Within r2SCAN, TbPdCu<sub>4</sub> [F-43m] is found to have a mean atomic volume of 14.3 Å³ per atom.
Within r²SCAN+U, MgScTi(PO<sub>4</sub>)<sub>3</sub> [R3c] is found to have a mean atomic volume of 12.4 Å³ per atom.
FeCo<sub>2</sub> [I4/mmm] was studied in r2SCAN, where its mean atomic volume equals 11.2 Å³ per atom.
Within r2SCAN, CdZnAlSbTe2 [Cm] is found to have a mean atomic volume of 30.9 Å³ per atom.
Within r²SCAN+rVV10, RbIn3S5 [P2/m] is found to have a mean atomic volume of 24.5 Å³ per atom.
Within r2SCAN, Pr<sub>2</sub>Co<sub>15</sub>Ga<sub>2</sub> [R-3m] is found to have a mean atomic volume of 13.3 Å³ per atom.
La<sub>3</sub>SnO<sub>2</sub> [I4/mmm] was studied in r2SCAN, where its mean atomic volume equals 23.8 Å³ per atom.
Within r2SCAN, In<sub>2</sub>GeS<sub>4</sub> [C2/m] is found to have a mean atomic volume of 22.4 Å³ per atom.